Calculated properties

Ti_Si at the coincidence-site-lattice interface between Si-terminated NiSi2(111) and O-terminated α-quartz SiO2(0001) (area per solute 0.88 nm², supercell with 7:4 surface cells, rotation angle 19.1°, in-plane strains in SiO2 of 2.4% and 2.4%) was studied in r2SCAN (remark: not checked against measurements; an idealized interface, with no sites tried inside the SiO2; the partner has distorted), where its segregation energy from a substitutional site in bulk NiSi2 (negative if bound) (most stable site) equals -0.42 eV.

Mn at a Ni site of the [001] Σ5 (210) symmetric tilt grain boundary in C1 (CaF2-type) NiSi2 (area per solute atom of 1.30 nm²) was studied in r2SCAN (remark: not checked against measurements), where its segregation energy from a substitutional site in bulk NiSi2 (negative if bound) (most stable site) equals 0.16 eV.

Within r2SCAN, Cl on a Si site at the Si-terminated NiSi2(111)/N-terminated TiN(111) coincidence interface (solute replacing Si, d = 1.5 Å from the interface plane, solute density 1/0.88 nm⁻², coincidence cell 7:12, twist 10.9°, ε(TiN) = -2.8%, -2.8%) (remark: not checked against measurements; an idealized interface, with no sites tried inside the TiN) is found to have a segregation energy from a substitutional site in bulk NiSi2 (negative if bound) of -1.39 eV.